First-principles data

tetragonal DyNbO<sub>4</sub> (dysprosium niobate) [I4<sub>1</sub>/a] was studied in a search for surface states (r2SCAN) (remark: 4f levels left out), where its theoretical reach of empty surface states into the gap equals 0.01 eV, its theoretical reach of filled surface states into the gap equals 0.18 eV and its theoretical part of the gap that surface states fill equals 0.18 eV.

Within a search for surface states (r2SCAN), 6H-SiC [P63mc] (remark: may differ on a face or cut of like energy) is found to have a theoretical reach of empty surface states into the gap of 0.85 eV, a theoretical reach of filled surface states into the gap of 0.42 eV and a theoretical part of the gap that surface states fill of 1.27 eV.

Within a search for surface states (r2SCAN+rVV10), zinc-blende InP [F-43m] is found to have a theoretical reach of empty surface states into the gap of 0.00 eV, a theoretical reach of filled surface states into the gap of 0.00 eV and a theoretical part of the gap that surface states fill of 0.00 eV.

Within a search for surface states (r2SCAN+rVV10), tetragonal HgSe<sub>4</sub>SnTl<sub>2</sub> [I-42m] (remark: may differ on a face or cut of like energy; a narrow gap among heavy atoms, without spin-orbit coupling) is found to have a theoretical reach of empty surface states into the gap of 0.00 eV, a theoretical reach of filled surface states into the gap of 0.00 eV and a theoretical part of the gap that surface states fill of 0.00 eV.

Within a search for surface states (r2SCAN), α-strontium aluminate (remark: may differ on a face or cut of like energy) is found to have a theoretical reach of empty surface states into the gap of 0.11 eV, a theoretical reach of filled surface states into the gap of 1.08 eV and a theoretical part of the gap that surface states fill of 1.19 eV.

MgCu2SiTe4 [I-42m, no. 121] was studied in a search for surface states (r2SCAN+rVV10), where its theoretical reach of empty surface states into the gap equals 0.03 eV, its theoretical reach of filled surface states into the gap equals 0.00 eV and its theoretical part of the gap that surface states fill equals 0.03 eV.

Within a search for surface states (r2SCAN), pyrochlore yttrium pyrogermanate (remark: may differ on a face or cut of like energy; a learned potential puts a cut that couldn't be used 0.30 J/m² lower) is found to have a theoretical reach of empty surface states into the gap of 0.35 eV, a theoretical reach of filled surface states into the gap of 0.80 eV and a theoretical part of the gap that surface states fill of 1.15 eV.

Within a search for surface states (r2SCAN+rVV10), tetragonal CdGeIn<sub>2</sub>N<sub>4</sub> [I-42m] (remark: may differ on a face or cut of like energy) is found to have a theoretical reach of empty surface states into the gap of 0.00 eV, a theoretical reach of filled surface states into the gap of 0.15 eV and a theoretical part of the gap that surface states fill of 0.15 eV.

laurite (ruthenium disulfide) was studied in a search for surface states (r2SCAN), where its theoretical reach of empty surface states into the gap equals 0.00 eV, its theoretical reach of filled surface states into the gap equals 0.24 eV and its theoretical part of the gap that surface states fill equals 0.24 eV.

Within a search for surface states (r2SCAN+rVV10), spinel CdSe<sub>4</sub>Y<sub>2</sub> [Fd-3m] (remark: may differ on a face or cut of like energy) is found to have a theoretical reach of empty surface states into the gap of 0.00 eV, a theoretical reach of filled surface states into the gap of 0.30 eV and a theoretical part of the gap that surface states fill of 0.30 eV.

monoclinic O<sub>7</sub>PbTi<sub>3</sub> [P2<sub>1</sub>/m] was studied in a search for surface states (r2SCAN), where its theoretical reach of empty surface states into the gap equals 0.00 eV, its theoretical reach of filled surface states into the gap equals 0.00 eV and its theoretical part of the gap that surface states fill equals 0.00 eV.

chalcopyrite As<sub>2</sub>BeGe was studied in a search for surface states (r2SCAN) (remark: may differ on a face or cut of like energy), where its theoretical reach of empty surface states into the gap equals 0.46 eV, its theoretical reach of filled surface states into the gap equals 0.00 eV and its theoretical part of the gap that surface states fill equals 0.46 eV.

beta-gallium(III) oxide was studied in a search for surface states (r2SCAN), where its theoretical reach of empty surface states into the gap equals 0.05 eV, its theoretical reach of filled surface states into the gap equals 0.00 eV and its theoretical part of the gap that surface states fill equals 0.05 eV.

zinc-blende BeS [F-43m] was studied in a search for surface states (r2SCAN), where its theoretical reach of empty surface states into the gap equals 0.28 eV, its theoretical reach of filled surface states into the gap equals 0.00 eV and its theoretical part of the gap that surface states fill equals 0.28 eV.

Within a search for surface states (r2SCAN), calcite-type scandium borate is found to have a theoretical reach of empty surface states into the gap of 0.00 eV, a theoretical reach of filled surface states into the gap of 0.51 eV and a theoretical part of the gap that surface states fill of 0.51 eV.

rhombohedral GaGeSe [R-3m] was studied in a search for surface states (r2SCAN), where its theoretical reach of empty surface states into the gap equals 0.00 eV, its theoretical reach of filled surface states into the gap equals 0.00 eV and its theoretical part of the gap that surface states fill equals 0.00 eV.